Simulation summary

We ran PBEsol on HSE06 geometries on a Sc–La defect pair (Sc(Hf)–La(Hf)) in HfZrO4 (space group Pc, no. 7) (polar orthorhombic phase, Hf and Zr in alternate (001) planes, charge -1, spin 1/2, about C1 symmetry, nucleus: Sc with 7 O at 2.06 to 2.31 Å, part of the defect, 2.1 Å from the atom with the most spin) (remark: not checked against measurements; this charge is never the stable one) and found that its nuclear quadrupole coupling constant of ⁴⁵Sc is 22.0 MHz.